Simulation summary

1. tetragonal perovskite lead(II) titanate, +3% [110]/[001] shear strain: HSE06 calculated band gap 3.21 eV
2. Mo2PtB2 in Immm: r²SCAN calculated band gap 0.00 eV
3. tetragonal Al4Co6VMn in No. 139: r²SCAN (remark: doubtful) calculated band gap 0.00 eV
4. monoclinic Ni3CoCr in No. 8: HSE12s calculated band gap 0.00 eV